DFT results

tetragonal CaMgPt2Al in I-4m2; PET-OMat-S (machine-learned potential) (remark: without LO-TO splitting); maximum zone-center phonon frequency (no LO-TO splitting) 326 cm⁻¹
ZrSn2Se6, neutral Se on the Sn site in a sheet, calculated in a cell of 36 atoms; DFT (PBEsol); calculated widest band gap in the vicinity of the Fermi level 0.321 eV; calculated energy separation between the highest filled and lowest empty states 0.321 eV
cubic WGa4 in Im-3m, neutral Ga vacancy, 40-atom simulation cell, W-rich chemical potentials; SevenNet-0 (machine-learned potential); E_form 1.88 eV
orthorhombic Fe2CoNi5 in Cmmm; PET-OMat-S (machine-learned potential); volume 11.0 A^3/atom
Ti2ZnN in P63/mmc, (10-10) surface, 10.3 Å film; DFT (PBEsol); calculated band gap 0.00 eV
cubic V4SbSe8 in F-43m; optPBE-vdW; calculated band gap 0.00 eV
ZrAu2 in I4/mmm, (100) surface, 7.1 Å film; HSE06 hybrid DFT; calculated band gap 0.00 eV
tetragonal MoAl4 in I4/m; r2SCAN+SOC (remark: doubtful: it includes the strain energy of another functional's geometry); E_form -0.25 eV per atom
(110)-oriented tetragonal Fe6PtPdNi2 surface in P4mm, t_film = 7.5 Å; BEEF-vdW; calculated band gap 0.00 eV
orthorhombic TiV2Mn in Immm; r2SCAN meta-GGA; volume 13.2 A^3/atom
monoclinic Mn2FePtPd8 in Cm; r2SCAN meta-GGA; D_calc 11.43 g/cm3; mean nearest-neighbour (NN) spacing 2.725 Å; length of lattice vector a 9.529 Å; unit-cell edge length b 5.492 Å; c lattice constant 6.733 Å; lattice angle β of the conventional cell 90.19 deg
layered perovskite Sr2RuO4 in I4/mmm, N replacing O (next to 1 Ru), 1 of 20 replaced; DFT (PBEsol); density of electronic states g(E) within roughly 0.4 eV on either side of the Fermi level 0.520 states/eV per atom
HfNi2Cu in I4/mmm, (100) surface, 5.6 Å film; HSE06 hybrid DFT; density of electronic states g(E) within roughly 0.2 eV on either side of the Fermi level 0.646 states/eV per atom
CsCl-type IrAl, Co replacing Ir, 1 of 16 replaced; revTPSS (remark: doubtful: it includes the strain energy of another functional's geometry); substitutional energy 0.53 eV
rhombohedral Na4CdAs2 in R-3m; DFT-LDA; calculated widest band gap in the vicinity of the Fermi level 0.311 eV; calculated energy separation between the highest filled and lowest empty states 0.311 eV
zinc-blende GaAs in F-43m, V substituting for Ga, 1 in 16; MACE-MPA-0 (machine-learned potential); substitutional energy 1.38 eV
rhombohedral BaMgAgGa in R3m, neutral interstitial Xe atom, calculated in a cell of 32 atoms; DFT (PBEsol); maximum host-atom displacement 4.342 Å
monoclinic SnSi6 in C2/m, neutral Sn on the Si site (site 5 of 6), 42-atom simulation cell, Sn-rich chemical potentials; r2SCAN meta-GGA; E_form 0.45 eV
tetragonal InGa2Al2P5 in I-4m2, neutral interstitial Cu atom, calculated in a cell of 30 atoms; HLE16; calculated widest band gap in the vicinity of the Fermi level 1.882 eV; calculated energy separation between the highest filled and lowest empty states 0.000 eV
tetragonal PtS in P42/m, C replacing S, 1 of 16 replaced; HSE06 hybrid DFT; calculated widest band gap in the vicinity of the Fermi level 1.184 eV; calculated energy separation between the highest filled and lowest empty states 1.184 eV; vs expt.: PtS (tetragonal, B17, P42/mmc): band gap = 0.64 eV (polycrystal, thermal gap, p-type)
(100)-oriented orthorhombic Ti3MoGa2 surface in Cmmm, t_film = 8.5 Å; SevenNet-0 (machine-learned potential); surface energy σ 1.76 J/m2
SnSi5 in Cmc21, neutral Sn interstitial, 36-atom cell, Sn-rich; DFT (PBEsol); E_form 0.94 eV
CaMgScIn in F-43m; DFT (PBEsol); density of electronic states g(E) within roughly 0.4 eV on either side of the Fermi level 0.690 states/eV per atom
orthorhombic RuWO5 in Pmma; HSE06 hybrid DFT; density of electronic states g(E) within roughly 0.4 eV on either side of the Fermi level 0.127 states/eV per atom